Calculations on the wet-etch step in which aqueous H₂O₂ breaks the Ge-O bond of the GeO₂ cluster model Ge(OH)₃-OGeH₃ while keeping its own O-O bond (3 additional explicit H₂O, etchant at 1 mol L⁻¹, associative reaction path) with PBE0-D3(BJ)/SMD//B3LYP-D4 (remark: this method missed its lab check) yield a Gibbs energy of the product complex relative to the separated reactants (25 °C) of 34.2 kJ/mol.
With ωB97M-V/SMD//B3LYP-D4, we obtain for the aqueous cleavage of the Si-N bond of SiCl(OH)2-NHSiH3 (a cluster model of nitride with leftover Cl) by H3PO4 (3 additional explicit H₂O, etchant at 1 mol L⁻¹, associative reaction path) (remark: this method missed its lab check) a Gibbs energy of the product complex relative to the separated reactants (25 °C) of -28.6 kJ/mol.
Calculations on the cleavage of the Ge–O bond by aqueous HF₂⁻ in the Ge(OH)₃-OGe(OH)₃ cluster model of GeO₂ (3 additional explicit H₂O, etchant at 1 mol L⁻¹, associative reaction path) with ωB97M-V/C-PCM//B3LYP-D4 (remark: this method missed its lab check) yield a Gibbs energy of the product complex relative to the separated reactants (25 °C) of 4.1 kJ/mol.
Calculations on the aqueous reaction SiF₃-CH₃ + H2O (Si–C cleavage, low-k organosilicate cluster model) (pure water, 4 explicit water molecules added, via the associative pathway) with PBE0-D3(BJ)/SMD//B3LYP-D4 (remark: this method missed its lab check) yield a Gibbs energy of the product complex relative to the separated reactants (25 °C) of -51.9 kJ/mol.
With LC-ωPBE-D3(BJ)/SMD//B3LYP-D4, we obtain for the aqueous cleavage of the In-As bond of InCl2(H2O)-AsH2 (a cluster model of InAs) by H3PO4 (3 further explicit waters, etchant at 1 mol/L, a path on which the metal first binds the new group) (remark: this method missed its lab check; includes the metal's uptake of water; the metal may hold too few waters) a Gibbs energy of the product complex relative to the separated reactants (25 °C) of 14.3 kJ/mol.
With PBE0-D3(BJ)/SMD//B3LYP-D4, we obtain for the wet-etch step in which aqueous F⁻ breaks the Si-Ge bond of the SiGe cluster model SiH₂(OH)-Ge(SiH₃)₃ (3 additional explicit H₂O, etchant at 1 mol L⁻¹, associative reaction path) (remark: this method missed its lab check) a Gibbs energy of the product complex relative to the separated reactants (25 °C) of -19.4 kJ/mol.
Calculations on the cleavage of the Si–Ge bond by aqueous HF₂⁻ in the Si(GeH₃)(OH)₂-GeH₃ cluster model of SiGe (3 additional explicit H₂O, etchant at 1 mol L⁻¹, associative reaction path) with ωB97M-V/SMD//B3LYP-D4 (remark: this method missed its lab check) yield a Gibbs energy of the product complex relative to the separated reactants (25 °C) of -92.5 kJ/mol.
With ωB97M-V/C-PCM//B3LYP-D4, we obtain for Si-Si bond scission by OH⁻(aq) across the SiH-Si dimer of the H-passivated Si9 cage cut from Si(100) to model silicon (3 additional explicit H₂O, etchant at 1 mol L⁻¹, associative reaction path) (remark: this method missed its lab check) a Gibbs energy of the product complex relative to the separated reactants (25 °C) of -65.9 kJ/mol.
With DLPNO-CCSD(T)/CBS//B3LYP-D4 plus ωB97M-V/SMD solvation, we obtain for the aqueous cleavage of the Si-Ge bond of SiH2(GeH3)-GeH3 (a cluster model of SiGe) by F⁻ (3 further explicit waters, etchant at 1 mol/L, associative path) (remark: this method missed its lab check) a Gibbs energy of the product complex relative to the separated reactants (25 °C) of -6.2 kJ/mol.
Calculations on the rupture of the Si–N linkage of Si(NHSiH₃)₂F–NHSiH₃ (a molecular model of silicon nitride) by HF and H₃O⁺ acting together in water (reactants plus 3 explicit H2O, preformed etchant complex conc. 1 M, associative mechanism) with DLPNO-CCSD(T)/CBS//B3LYP-D4 plus ωB97M-V/SMD solvation (remark: this method missed its lab check) yield a Gibbs energy of the product complex relative to the separated reactants (25 °C) of -81.8 kJ/mol.
With ωB97M-V/C-PCM//B3LYP-D4, we obtain for the water-induced splitting of the Si–N linkage of Si(NHSiH₃)F₂-NHSiH₃ (a molecular model of silicon nitride) in aqueous media (pure water, 3 explicit water molecules added, via the associative pathway) (remark: this method missed its lab check) a Gibbs energy of the product complex relative to the separated reactants (25 °C) of -21.5 kJ/mol.
With ωB97M-V/C-PCM//B3LYP-D4, we obtain for the aqueous cleavage of the Si-N bond of Si(NH2)3-NHSiH3 (a cluster model of silicon nitride) by HF with acetic acid (3 further explicit waters, etchant at 1 mol/L, its parts already together, associative path) (remark: this method missed its lab check) a Gibbs energy of the product complex relative to the separated reactants (25 °C) of -85.3 kJ/mol.